First-principles data

Calculations on decomposition of adsorbed CHNC to adsorbed CH and adsorbed CN on the Rh(111) surface with rev-vdW-DF2 (remark: this method missed its lab check) yield an activation barrier from the adsorbed reactant of 0.56 eV.
With r2SCAN+rVV10, we obtain for Ce-substituted HfO2 (monoclinic, P21/c) with a Ce cation fraction of 6.25% (clamped to the polar phase's (111) plane at 0% biaxial strain, in its own lowest orientation, one quasi-random Hf30Ce2O64 cell) (remark: the monoclinic phase is strongly distorted) an effective coordination number of Ce of 6.3, a mean bond length of Ce of 2.255 Å, an effective coordination number of Hf of 6.2, a mean bond length of Hf of 2.114 Å, an effective coordination number of O of 3.2 and a mean bond length of O of 2.123 Å.
With r²SCAN, we obtain for Co at the Σ7 symmetric tilt grain boundary of bcc W with boundary plane (321) and tilt axis [-111] (one solute atom per 0.94 nm²) (remark: only its sign was checked against measurements) a Rice-Wang change in the work of separation per solute atom (negative if embrittling) (solute at its most stable site on either fracture surface) of -0.18 eV and a change in the work of separation per area (solute at its most stable site on either fracture surface) of -0.03 J/m².
Calculations on MeSH adsorbed on amorphous SiO2 with 2.1 OSiMe3 and 2.1 OH per nm² (coverage 0.69 per nm², intact) with r2SCAN+rVV10 (remark: distant slab atoms move, so it may depend on the cell's size; one small patch, and a learned potential made the glass; the surface is metastable, as it has a lower form) yield a shortest hydrogen bond (S-H···O, from the adsorbate's H to the acceptor) of 2.08 Å, a largest change in S-C bond length on adsorption of 0.005 Å, a largest change in S-H bond length on adsorption of 0.005 Å and a largest change in C-H bond length on adsorption of 0.003 Å.